Calculated properties

LiTl2SbO6 [R3]
functional: r²SCAN
abs(CQ) for Sb: 13.2 MHz
highest NQR transition frequency for Sb: 3.97 MHz

CoFeY [Imma]
functional: r²SCAN
abs(CQ) for Co: 38.0 MHz
highest NQR transition frequency for Co: 7.60 MHz

RhLi6KO6 [R-3m]
functional: r²SCAN
abs(CQ) for Li: 0.193 MHz
highest NQR transition frequency for Li: 0.098 MHz
zz component of the Rh electric-field-gradient tensor in its principal axis system: 12.1 ×10²¹ V/m²
quadrupole asymmetry parameter for rhodium: 0.00
zz component of the O electric-field-gradient tensor in its principal axis system: 8.50 ×10²¹ V/m²
quadrupole asymmetry parameter for oxygen: 0.30

InNi2Zr2Sb [I-42d]
functional: r²SCAN
abs(CQ) for Ni: 8.33 MHz
highest NQR transition frequency for Ni: 4.77 MHz
zz component of the In electric-field-gradient tensor in its principal axis system: -0.80 ×10²¹ V/m²
quadrupole asymmetry parameter for indium: 0.00
abs(CQ) for In: 14.8 MHz
highest NQR transition frequency for In: 2.47 MHz

SrYAgSeS2 [Cmcm]
functional: r²SCAN
abs(CQ) for S: 8.07 MHz
highest NQR transition frequency for S: 4.08 MHz

CaLa2Cu2O6 [I4/mmm]
functional: r²SCAN
abs(CQ) for La: 89.0 MHz
highest NQR transition frequency for La: 19.1 MHz
zz component of the Cu electric-field-gradient tensor in its principal axis system: -4.83 ×10²¹ V/m²
quadrupole asymmetry parameter for copper: 0.00
abs(CQ) for Cu: 25.7 MHz
highest NQR transition frequency for Cu: 12.8 MHz

LaCuOS [P4/nmm]
functional: r²SCAN
abs(CQ) for Cu: 4.71 MHz
highest NQR transition frequency for Cu: 2.36 MHz
zz component of the O electric-field-gradient tensor in its principal axis system: 0.94 ×10²¹ V/m²
quadrupole asymmetry parameter for oxygen: 0.00
abs(CQ) for O: 0.583 MHz
highest NQR transition frequency for O: 0.175 MHz

Ba2O2F2 [P21/c]
functional: r²SCAN
abs(CQ) for O: 18.1 MHz
highest NQR transition frequency for O: 5.43 MHz
zz component of the F electric-field-gradient tensor in its principal axis system: -1.83 ×10²¹ V/m²
quadrupole asymmetry parameter for fluorine: 0.37

AuPd2Ti [Pmmn]
functional: r²SCAN
abs(CQ) for Pd: 17.1 MHz
highest NQR transition frequency for Pd: 5.14 MHz

RhNi2Co2 [C2/m]
functional: r²SCAN
abs(CQ) for Ni: 3.21 MHz
highest NQR transition frequency for Ni: 1.64 MHz
zz component of the Rh electric-field-gradient tensor in its principal axis system: -1.42 ×10²¹ V/m²
quadrupole asymmetry parameter for rhodium: 0.79

NpInMgCl6 [P-31c]
functional: r2SCAN+U
abs(CQ) for In: 14.0 MHz
highest NQR transition frequency for In: 2.34 MHz
zz component of the Cl electric-field-gradient tensor in its principal axis system: -4.47 ×10²¹ V/m²
quadrupole asymmetry parameter for chlorine: 0.38
abs(CQ) for Cl: 8.83 MHz
highest NQR transition frequency for Cl: 4.52 MHz

Ga4ZnRh3Ca2 [P-4m2]
functional: r²SCAN
abs(CQ) for Zn: 10.7 MHz
highest NQR transition frequency for Zn: 3.21 MHz

Zn4PdZr [P6/mmm]
functional: r²SCAN
abs(CQ) for Pd: 51.6 MHz
highest NQR transition frequency for Pd: 15.5 MHz
zz component of the Zn electric-field-gradient tensor in its principal axis system: 4.75 ×10²¹ V/m²
quadrupole asymmetry parameter for zinc: 0.00
abs(CQ) for Zn: 14.0 MHz
highest NQR transition frequency for Zn: 4.20 MHz

ZnRh3Mg2 [Cmmm]
functional: r²SCAN
abs(CQ) for Zn: 1.28 MHz
highest NQR transition frequency for Zn: 0.338 MHz

AlGePo [R-3m]
functional: r2SCAN+rVV10
abs(CQ) for Ge: 34.6 MHz
highest NQR transition frequency for Ge: 5.76 MHz
zz component of the Po electric-field-gradient tensor in its principal axis system: -14.9 ×10²¹ V/m²
quadrupole asymmetry parameter for polonium: 0.00

Ba3Au4In4 [I-43m]
functional: r²SCAN
abs(CQ) for In: 1.85 MHz
highest NQR transition frequency for In: 0.308 MHz